DFT results

Ba4SrAu5 (P4/mmm) by vdW-DF3-opt2 → density of states within about 0.2 eV of the Fermi energy 0.761 states/eV per atom
SrPtAl$_2$(10-10) slab (R-3m), 9.9-Å-thick slab by PBEsol → density of states within about 0.2 eV of the Fermi energy 0.555 states/eV per atom
Hf$_6$VAs$_2$ (P-62m) by HISS → density of states within about 0.2 eV of the Fermi energy 0.557 states/eV per atom
HfIn$_2$, (010) film, approx. thickness 14 Å, Sn instead of the outermost In by HISS → density of states within about 0.2 eV of the Fermi energy 0.331 states/eV per atom
Ru$_2$BiO$_6$ (P-31m) by mBEEF → density of states within about 0.2 eV of the Fermi energy 0.836 states/eV per atom
IrCo (P-3m1) by PBEsol → density of states within about 0.2 eV of the Fermi energy 0.976 states/eV per atom, average electron speed at the Fermi level 3.841 10⁵ m/s, spin polarization near the Fermi level 0.64 %, highest spin moment of any atom 1.630 Bohr magnetons
CrPd$_4$ (I4/m) by r2SCAN (remark: not the ground state) → density of states within about 0.2 eV of the Fermi energy 1.137 states/eV per atom, spin polarization near the Fermi level 71.07 %, highest spin moment of any atom 3.488 Bohr magnetons
CoGa$_2$(001) slab (Cmcm), 22.4-Å-thick slab by r2SCAN → density of states within about 0.2 eV of the Fermi energy 0.424 states/eV per atom
Sc2PAs (P63/mmc), (11-20) surface, 5.6 Å film by PBEsol → density of states within about 0.2 eV of the Fermi energy 0.418 states/eV per atom
V$_3$Cr$_5$(110) slab (P4/mmm), 6.1-Å-thick slab by LDA → density of states within about 0.2 eV of the Fermi energy 1.320 states/eV per atom
GaAlNAs (Pmn2$_1$) by LDA → density of states within about 0.2 eV of the Fermi energy 0.075 states/eV per atom
Pt$_5$NiGe$_3$ (Amm2) by HISS → density of states within about 0.2 eV of the Fermi energy 0.188 states/eV per atom
CrRh$_2$Co(100) slab (I4/mmm), 7.4-Å-thick slab by PBEsol (remark: doubtful) → density of states within about 0.2 eV of the Fermi energy 1.601 states/eV per atom, spin polarization near the Fermi level 4.99 %, highest spin moment of any atom 2.149 Bohr magnetons
Ta3NbMo2 (P4/mmm), (110) surface, 4.5 Å film by PBEsol → density of states within about 0.2 eV of the Fermi energy 1.281 states/eV per atom
Mg6Sn5Bi (Immm), (001) surface, 21.7 Å film by r2SCAN → density of states within about 0.2 eV of the Fermi energy 0.451 states/eV per atom
Ti$_4$InSnC$_2$(11-20) slab (P-6m2), 7.8-Å-thick slab by LDA → density of states within about 0.2 eV of the Fermi energy 0.684 states/eV per atom
LuNi(010) slab (Pnma), 8.0-Å-thick slab by SOGGA → density of states within about 0.2 eV of the Fermi energy 0.725 states/eV per atom
LaRhAl$_2$, (001) film, thickness t ≈ 11 Å (ordered-cell indices), Ga substitution at the outermost Al sites by HSE06 → density of states within about 0.2 eV of the Fermi energy 0.534 states/eV per atom
Pd6NiAl2 (Fmmm), (010) surface, 10.3 Å film by HSE06 → density of states within about 0.2 eV of the Fermi energy 0.420 states/eV per atom
α-CV$_2$(001) slab, 12.5-Å-thick slab by TASK → density of states within about 0.2 eV of the Fermi energy 0.364 states/eV per atom
Ir$_3$Zn$_2$Ga(010) slab (Cmmm), 19.1-Å-thick slab by PBEsol → density of states within about 0.2 eV of the Fermi energy 0.603 states/eV per atom
Zr3Co2PtAl3 (P-62m), (10-10) surface, 6.0 Å film by HSE06 → density of states within about 0.2 eV of the Fermi energy 0.792 states/eV per atom
Fe2Co2Pd, (101) film, about 11 Å thick (on the ordered crystal's own axes), with Pt for the outermost Co by PBEsol (remark: doubtful: the cells may differ in a second way, such as a distortion that only some of them made, so their differences needn't come from the stated change) → density of states within about 0.2 eV of the Fermi energy 0.764 states/eV per atom, spin polarization near the Fermi level -48.22 %
MnTa2S6 (C2/m), sheet, 2 layers by LDA → density of states within about 0.2 eV of the Fermi energy 0.318 states/eV per atom, spin polarization near the Fermi level -61.57 %, highest spin moment of any atom 1.438 Bohr magnetons